Calculated properties

Within DFT-r2SCAN, SnSi4C (space group Cm, monoclinic) is found to have a mean distance from Si to its nearest neighbour of 2.152 Å.